Simulation summary

In4Se3S (C2/m), sheet, 1 layer; revPBE+D3 (remark: doubtful); E$_{vac}$ − E$_{CBM}$: 4.08 eV
Zn$_{5}$S$_{2}$SeTe$_{2}$(010) (No. 44), 8.2 Å film; PBE; E$_{vac}$ − E$_{CBM}$: 3.75 eV
Mg$_{2}$Sn$_{2}$As$_{3}$(11-20) (No. 160), 8.1 Å film; r²SCAN; E$_{vac}$ − E$_{CBM}$: 3.74 eV
gallium phosphide (GaP), film with its surfaces parallel to the (110) planes, about 10 Å thick; HSE06@PBE; E$_{vac}$ − E$_{CBM}$: 4.17 eV